Calculated properties

WC gives ZnAu6V (#123) a net magnetic moment μ of 0.0 Bohr magnetons per atom.
r²SCAN predicts that HfBi2CaO6 (#187) has a cell volume per atom of 16 Å³/atom.
HISS+SOC gives Lu2Sr2O5 (#123) a calculated band gap Eg of 4.5 eV.
PBEsol predicts that CoSr2Ge (#160) (remark: doubtful) has an average electron speed at the Fermi level of 2.600 10⁵ m/s.